DFT results

La4Hf3ZrGe4 (C2/m) / MACE-MPA-0 (machine-learned potential) / polycrystalline shear wave velocity: 1.906 km/s / elastic Debye temperature θ_D: 215.0 K
Sr2ZnO3 (Immm) / BEEF-vdW / polycrystalline shear wave velocity: 2.974 km/s / elastic Debye temperature θ_D: 394.1 K